First-principles data

crystal, symmetry, method, result
Rb6CeCl8, Fm-3m, HSE06 hybrid DFT, computed smallest direct gap 0.30 eV
tin(II) carbonate, Pnma, HSE06 hybrid DFT, computed smallest direct gap 5.13 eV; computed energy gap including spin-orbit interaction 4.76 eV; computed min. direct gap (incl. SOC) 5.08 eV